compound  symmetry  method  remark  energy difference ΔE with respect to the Pmma ordered configuration [meV/atom]
AlIn intermetallic  Pmmn, No. 59  HSE06  doubtful: it includes the strain energy of another functional's geometry  -19.83
Zr2NiSi  Pmmn  vdW-DF2  doubtful: it includes the strain energy of another functional's geometry  -85.86